Calculated properties

substrate-free ultrathin film of anatase-type TiO2 (parent space group I41/amd, (101) orientation, 6 cation layers), bare 2×1 supercell of 39 Å² with 1 Y substituting for Ti and 1 interstitial H, dopants in cation layer 2 from the surface
functional: r2SCAN+rVV10
remark: not checked against measurements
mean effective coordination number of Y: 5.8
mean bond length of Y: 2.171 Å
mean Bader charge of Y: 2.25 e
shortest distance from Y to H: 2.73 Å
mean change in the bond vectors far from the dopants: 0.01 Å

substrate-free ZrO2 film 6 cation layers thick, cut parallel to the (101) plane of the tetragonal P42/nmc crystal, Miller indices on a 3.6 × 3.6 × 5.2 Å lattice, bare, 1 Y dopant(s) on Zr sites + 1 H interstitial(s) per 45 Å², dopants in the first cation plane
functional: r2SCAN+rVV10
remark: not checked against measurements
mean effective coordination number of Y: 6.5
mean bond length of Y: 2.306 Å
mean Bader charge of Y: 2.27 e
shortest distance from Y to H: 3.19 Å
mean change in the bond vectors far from the dopants: 0.01 Å